First-principles data

PBEsol gives Ba3ZrSn2O9 [P4/mmm] (at 4 GPa) a change in volume of -2.412 %.